Calculated properties

With LC-ωPBE-D3(BJ)/SMD//B3LYP-D4, we obtain for the aqueous cleavage of the Si-O bond of Si(OH)2F-OSiH3 (a cluster model of SiO2) by two HF (3 further explicit waters, etchant at 1 mol/L, its parts already together, associative path) (remark: this method missed its lab check) a Gibbs energy of the product complex relative to the separated reactants (25 °C) of 10.7 kJ/mol.
Calculations on the reaction O-H* + Ru(tmm)(CO)3 → O-Ru(CO)3(tmm·H)* (Ru(tmm)(CO)3 = tricarbonyl(trimethylenemethane)ruthenium) at a full inhibitor layer of butyltrihydroxysilane (bound by Si(nBu)(OH)3 → SiC4H11O3* + H*; 2.8 per nm²), less one molecule per cell, on methyl-terminated amorphous SiO₂ with residual OH (2.8 Si-CH₃ and 1.4 OH per nm²), a model of SiOCH (lateral cell area 1.45 nm², under 10 Pa of gas) with transition-state theory on rev-vdW-DF2//r²SCAN+rVV10 (remark: not checked against measurements; a higher saddle may lie on the way; a surface atom is drawn up, over an unknown barrier; an unconfirmed saddle; one patch of a glass that a learned potential made; the slab may have a lower form; with estimated vibrations) yield a Arrhenius activation energy of the reaction from the adsorbed state (250 °C) of 1.73 eV, a log10 of the rate constant of the reaction from the adsorbed state in s⁻¹ (250 °C) of -3.6, a log10 of the reverse rate constant in s⁻¹ (250 °C) of 1.8 and a log10 of the forward rate per site in s⁻¹, ignoring the reverse reaction (250 °C) of -11.6.
With LC-ωPBE-D3(BJ)/SMD//B3LYP-D4, we obtain for Si–N bond cleavage by aqueous H₂F₃⁻ in the silicon nitride cluster model Si(NH₂)₂(OH)-NHSiH₃ (3 extra explicit H2O, [etchant] = 1 M, associative pathway) (remark: this method missed its lab check; in ωB97M-V/SMD it lies below a neighboring minimum, so is no barrier from that side) a Gibbs energy of the fourth transition state relative to the separated reactants (H transfer, 25 °C) of -39.7 kJ/mol.
With r²SCAN ΔSCF, we obtain for a hydroxyl's O at interstitial H (charge +1) in a-InGaZnO (In:Ga:Zn = 3:2:1) (remark: a learned potential made the glass; some sites include a lasting rearrangement of the glass) a scatter (1σ) of the core-level O 1s binding-energy shift (over 8 sites) of 0.30 eV.
Calculations on an O atom (bonded to 3 Ga; 1.92 Å from the defect) at an O vacancy (charge +2; the missing O was bonded to 4 Ga; nearest metals Ga at 2.1 Å, Ga at 2.2 Å, Ga at 2.3 Å, Ga at 2.4 Å and Ga at 3.3 Å) in glassy Ga₂O₃ with LAK on r²SCAN geometries (remark: such values missed their lab check; a learned potential made the glass) yield a quadrupole coupling C_Q of ¹⁷O of 3.70 MHz.
Calculations on Ni adatom on a free-standing 1T-HfSe₂ monolayer containing a single top-layer Se vacancy with RPBE on r²SCAN+rVV10 geometries (remark: not checked against measurements) yield a barrier to pass through the sheet from where it lands (from above) of 1.33 eV and a barrier to pass through the sheet from where it lands (from below) of 1.28 eV.
Calculations on Ni_Si in nickel monosilicide (NiSi) [Pnma] with r²SCAN + dilute-defect thermodynamics with r²SCAN vibrations (remark: not checked against measurements) yield a log10 of the equilibrium concentration per lattice site at 400 °C (stoichiometric crystal) of -13.5, a log10 of the equilibrium concentration per lattice site at 400 °C (0.2 at.% excess Ni) of -2.7 and a log10 of the equilibrium concentration per lattice site at 400 °C (0.2 at.% excess Si) of -26.0.
Calculations on a Zn atom (bonded to 4 O; 3.12 Å from the defect) at interstitial H (charge -1; as H on metal; nearest metals Zn at 1.8 Å, In at 1.9 Å, In at 2.8 Å, Zn at 3.1 Å and Ga at 3.3 Å) in a-InGaZnO (In:Ga:Zn = 3:1:2) with r²SCAN (remark: not checked against measurements; a learned potential made the glass; usually not the lowest form at this charge; without the cell's charged background, about 0.2 eV higher per unit of positive charge; with the core hole its sign may differ) yield an initial-state Zn 1s binding-energy shift (relative to its element's mean in the defect-free film) of -0.13 eV and an initial-state Zn 1s binding-energy shift (relative to the same atom without the defect) of -0.01 eV.